Computed values

Task: estimate the B3LYP-D4/C-PCM result for the INT3 species formed when aqueous NH<sub>3</sub> cleaves the Si-O bond of the SiO<sub>2</sub> cluster model Si(OSiH<sub>3</sub>)<sub>3</sub>-OH (3 further explicit waters, etchant at 1 mol/L, associative path; at this point: adduct) (remark: a structure keeps a stray imaginary mode).
Answer: new Si–N bond length 1.733 angstrom

Q: What does B3LYP-D4/C-PCM give for the first saddle point on the pathway for aqueous-phase Si–N cleavage by H<sub>3</sub>PO<sub>4</sub> in a Si(NH<sub>2</sub>)<sub>3</sub>–NH<sub>2</sub> cluster representing silicon nitride (4 further explicit waters, etchant at 1 mol/L, associative path; at this point: Si-O forms)?
A: The d(Si–N) for the bond to the leaving group is 1.692 angstrom, the absolute value of the imaginary frequency is 49 cm⁻¹, the Si···O distance for the bond being formed is 3.001 angstrom and the entering group–reaction centre–leaving group angle is 80 °.

Q: What does B3LYP-D4/C-PCM give for the second intermediate formed during Si–N scission of the Si3N4 model cluster Si(OH)<sub>3</sub>-NHSiH<sub>3</sub> by HF<sub>2</sub>⁻ in water (2 further explicit waters, etchant at 1 mol/L, associative path; at this point: adduct)?
A: The d(Si–N) for the bond to the leaving group is 1.987 angstrom, the new Si–F bond length is 1.710 angstrom and the angle θ between the newly formed bond and the bond to the leaving group (LG) is 175 °.

Q: What does B3LYP-D4/C-PCM give for the first transition state in the aqueous cleavage of the Si-N bond of Si(OH)3-NHSi(CH3)3 (a cluster model of SiCN) by HF with H3O⁺ (3 further explicit waters, etchant at 1 mol/L, its parts already together, associative path; at this point: Si-F forms)?
A: The d(Si–N) for the bond to the leaving group is 1.847 angstrom, the absolute value of the imaginary frequency is 184 cm⁻¹, the Si···F distance for the bond being formed is 2.340 angstrom and the entering group–reaction centre–leaving group angle is 172 °.

Q: What does B3LYP-D4/C-PCM give for TS2 for Si–N bond cleavage in Si(OH)₃–NHSi(OH)₃ (silicon nitride cluster model) by H₂F₃⁻ in water (3 further explicit waters, etchant at 1 mol/L, associative path; at this point: Si-N breaks and H transfer)?
A: The d(Si–N) for the bond to the leaving group is 2.758 angstrom and the absolute value of the imaginary frequency is 71 cm⁻¹.

Q: What does B3LYP-D4/C-PCM give for the fifth transition state in the aqueous cleavage of the Si-N bond of Si(NH2)2(OH)-NHSiH3 (a cluster model of silicon nitride) by HF (6 further explicit waters, etchant at 1 mol/L, associative path; at this point: H transfer)?
A: The d(Si–N) for the bond to the leaving group is 1.903 angstrom and the absolute value of the imaginary frequency is 840 cm⁻¹.

Task: estimate the B3LYP-D4/C-PCM result for the third transition state in the aqueous cleavage of the Si-N bond of Si(NH2)F2-NHSiH3 (a cluster model of silicon nitride) by HO2⁻ (keeping its O-O bond) (3 further explicit waters, etchant at 1 mol/L, associative path; at this point: Si-O forms and 2 H transfers).
Answer: d(Si–N) for the bond to the leaving group 1.777 angstrom, absolute value of the imaginary frequency 839 cm⁻¹, Si···O distance for the bond being formed 1.978 angstrom and entering group–reaction centre–leaving group angle 92 °

Q: What does B3LYP-D4/C-PCM give for the third transition structure along the Si–N scission pathway for the aqueous reaction of H<sub>3</sub>PO<sub>4</sub> with silicon nitride modeled as a SiF<sub>3</sub>-NHSiF<sub>3</sub> cluster (3 further explicit waters, etchant at 1 mol/L, associative path; at this point: H transfer)?
A: The d(Si–N) for the bond to the leaving group is 1.871 angstrom and the absolute value of the imaginary frequency is 799 cm⁻¹.

Q: What does B3LYP-D4/C-PCM give for the intermediate in the aqueous cleavage of the Si-N bond of Si(OH)3-N(SiH3)2 (a cluster model of silicon nitride) by acetic acid (3 further explicit waters, etchant at 1 mol/L, associative path; at this point: adduct)?
A: The d(Si–N) for the bond to the leaving group is 2.022 angstrom.

Task: estimate the B3LYP-D4/C-PCM result for the first saddle point for aqueous F⁻ etching of the Si-N bond of Si(OH)<sub>3</sub>-NHSiH<sub>3</sub>, modelling silicon nitride (4 further explicit waters, etchant at 1 mol/L, associative path; at this point: Si-F forms).
Answer: d(Si–N) for the bond to the leaving group 1.718 angstrom, absolute value of the imaginary frequency 136 cm⁻¹, Si···F distance for the bond being formed 2.169 angstrom and entering group–reaction centre–leaving group angle 80 °

Task: estimate the B3LYP-D4/C-PCM result for the second transition state in the aqueous cleavage of the Si-N bond of SiF2-NH in the ring SiF2NH(SiH2NH)3 (a cluster model of silicon nitride) by water (helped by H3PO4) (3 further explicit waters, etchant at 1 mol/L, associative path; at this point: H transfer).
Answer: d(Si–N) for the bond to the leaving group 1.793 angstrom and absolute value of the imaginary frequency 668 cm⁻¹

Task: estimate the B3LYP-D4/C-PCM result for the second transition state in the aqueous cleavage of the Si-N bond of Si(NH2)3-NH2 (a cluster model of silicon nitride) by OH⁻ (1 further explicit water, etchant at 1 mol/L, associative path; at this point: H transfer).
Answer: d(Si–N) for the bond to the leaving group 1.765 angstrom and absolute value of the imaginary frequency 1030 cm⁻¹